{"compound": "V₃Hf₃C₂N₄", "space_group": "P3m1, no. 156", "system": "in the unit cell of Ti₃V₃C₂N₄", "method": "LDA", "DOS near E_F (about ±0.4 eV) [states/eV per atom]": 0.410}